When one adsorbed Al atom on a (0001)-oriented Ru substrate compressed by 3% along both in-plane directions is calculated with transition-state theory on RPBE with r2SCAN+rVV10's prefactor (remark: not checked against measurements; only a scale, as the barrier is under 3 kT), the adatom hop rate per path along the easy diffusion direction at 250 °C is 2.4e+11 s⁻¹ and the adatom hop rate per path along the easy diffusion direction at 400 °C is 4.3e+11 s⁻¹.
When a single Co adatom on two layers of pseudomorphic Ag on Pt(111) is calculated with transition-state theory on r2SCAN+rVV10 with PBEsol's prefactor (remark: not checked against measurements; the slab's magnetism may be an artefact; the added element's arrangement is assumed; only a scale, as the barrier is under 3 kT), the adatom hop rate per path along the easy diffusion direction at 25 °C is 5e+11 s⁻¹, the adatom hop rate per path along the easy diffusion direction at 100 °C is 6.8e+11 s⁻¹, the adatom hop rate per path along the easy diffusion direction at 250 °C is 9.5e+11 s⁻¹ and the adatom hop rate per path along the easy diffusion direction at 400 °C is 1.1e+12 s⁻¹.
We ran transition-state theory on PBEsol with r2SCAN+rVV10's prefactor on an isolated W adatom on Cu(100) with 25% Ag in the top layer (remark: not checked against measurements; the adatom is metastable, as it's lower once it enters or rearranges the surface; the added element's arrangement is assumed) and found that its adatom hop rate per path along the easy diffusion direction at 25 °C is 0.19 s⁻¹, its adatom hop rate per path along the easy diffusion direction at 100 °C is 87 s⁻¹, its adatom hop rate per path along the easy diffusion direction at 250 °C is 94000 s⁻¹ and its adatom hop rate per path along the easy diffusion direction at 400 °C is 4.5e+06 s⁻¹.
When a single Au adatom on 1.5% biaxially tensile-strained Rh(111) is calculated with transition-state theory on PBEsol (remark: not checked against measurements; only a scale, as the barrier is under 3 kT), the adatom hop rate per path along the easy diffusion direction at 400 °C is 9.8e+10 s⁻¹.